- MgF₂(110) facet, reaction Mg* + 2 F* + CH3COOH(g) → Mg vacancy + MgF(CH3COO)(g) + HF(g) at a top Mg atom (originally bonded to 5 F), periodic surface cell, 1.58 nm² in area: ωB97M-V//r2SCAN+rVV10 (remark: r2SCAN+rVV10 missed its lab check on which materials etch) overall reaction energy per removed atom 5.49 eV
- sinoite (disilicon dinitride oxide), nitrogen-on-oxygen antisite adjacent to an oxygen-on-nitrogen antisite, charge -1, spin 1/2, about C1 symmetry, nucleus: Si with 1 O at 1.61 Å and 2 N at 1.75 Å, with the most spin: HSE06 hybrid DFT (remark: this charge is never the stable one; the isotropic part lacks core polarization) ²⁹Si principal hyperfine coupling constant (smallest in magnitude) -895 MHz, intermediate-magnitude principal value of the ²⁹Si hyperfine tensor -896 MHz, ²⁹Si A-tensor eigenvalue of greatest magnitude -1075 MHz